{"formula": "MgCd2FeSn2O8", "sg": "Pmc21", "xc": "PBEsol+DMFT at 600 K, paramagnetic", "largest long-time local moment (z component, paramagnetic DMFT) [μB]": 3.87, "PM-phase electronic gap within DMFT [eV]": 0.2}
{"formula": "mercury thorium molybdenum selenide (HgThMoSe6)", "sg": "P-62c", "xc": "r2SCAN+rVV10", "calculated E_gap [eV]": 0.00}
{"formula": "hafnium copper silicide (HfCuSi)", "sg": "Pnma", "xc": "r2SCAN", "formation energy from the elements [eV/atom]": -0.64}
{"formula": "aluminum niobium oxide (Al3NbO6)", "sg": "R-3", "xc": "r2SCAN", "remark": "the magnetic order is undecided", "net spin moment [μ_B/atom]": 0.00}